Crystal & Symmetry & Case & Theory & Remark & Formation energy E$_f$ [eV] \\
\hline
Cd$_2$Zn$_2$SeTe$_3$ & Pm & v$_{\mathrm{Cd}}^{0}$ defect (next to 2 Se and 2 Te), 32-atom supercell, referenced to the pure elements & r2SCAN+D4 & - & 3.0 \\
Hf$_4$GeSi & I422 & Ge$_{\mathrm{Si}}^{0}$ defect, 24-atom supercell, referenced to the pure elements & vdW-DF-cx & doubtful: it includes the strain energy of another functional's geometry & 0.2 \\
Rh$_6$PtGa & C2/m & Pt$_{\mathrm{Rh}}^{0}$ defect (next to 3 Ga, 1 Pt and 8 Rh), 32-atom supercell, referenced to the pure elements & r2SCAN+D3(BJ)-ATM & - & 0.0 \\
Hf$_2$Co$_{12}$P$_7$ & P$\bar{6}$ & v$_{\mathrm{Co}}^{0}$ defect (site 4 of 4), 42-atom supercell, referenced to the pure elements & DFT (PBEsol) & - & 0.7 \\
SrAg$_6$Sn$_2$ & P4/mmm & v$_{\mathrm{Sr}}^{0}$ defect, 36-atom supercell, referenced to the pure elements & hybrid DFT (HSE06) & doubtful: it includes the strain energy of another functional's geometry & 3.3 \\
LaPt5Sb & P-1 & neutral La vacancy (20-fold site), 42-atom cell, from the pure elements & optPBE-vdW & doubtful: it includes the strain energy of another functional's geometry & 5.6 \\
Na$_2$AuSn$_3$ & P6$_3$/mmc & v$_{\mathrm{Na}}^{0}$ defect (16-fold site), 24-atom supercell, referenced to the pure elements & DFT (r2SCAN) & - & 1.2 \\
Sn3Br2I4 & P-3m1 & neutral I vacancy (site 2 of 2), 36-atom cell, from the pure elements & MACE-MPA-0 (machine-learned potential) & doubtful: it includes the strain energy of another functional's geometry & 2.0 \\
Mg$_4$As$_3$ & I$\bar{4}$3d & v$_{\mathrm{As}}^{0}$ defect, 56-site supercell, μ_Mg at the Mg-rich limit & PET-MAD-S 1.6 (machine-learned potential) & - & -1.8 \\
VAu & P4/nmm & neutral Au vacancy, 32-atom cell, V-rich & r2SCAN+rVV10 & - & 1.5 \\
Au$_3$CuSn$_4$ & P$\bar{3}$m1 & v$_{\mathrm{Au}}^{0}$ defect (site 2 of 4), 48-atom supercell, referenced to the pure elements & PET-OMat-S (machine-learned potential) & - & 0.7 \\
Y$_3$In$_3$TiS$_8$ & R$\bar{3}$m & Ti$_{\mathrm{In}}^{0}$ defect, 30-atom supercell, referenced to the pure elements & DFT (r2SCAN) & - & -0.1 \\
ZnInGeN3 & P21 & neutral Zn vacancy, 36-atom cell, from the pure elements & r2SCAN+D3(BJ) & doubtful: it includes the strain energy of another functional's geometry & 5.1 \\
Nb$_3$WMo$_4$ & P4/mmm & v$_{\mathrm{Nb}}^{0}$ defect (site 1 of 2), 32-atom supercell, referenced to the pure elements & PET-OMat-S (machine-learned potential) & - & 4.4 \\
CsRbHOCl & Cm & v$_{\mathrm{H}}^{0}$ defect, 30-atom supercell, referenced to the pure elements & MACE-MPA-0 (machine-learned potential) & doubtful & 2.7 \\
Ta$_2$MoZn & P4/mmm & Zn$_{\mathrm{Ta}}^{0}$ defect, 32-atom supercell, referenced to the pure elements & DFT (r2SCAN) & - & 1.1 \\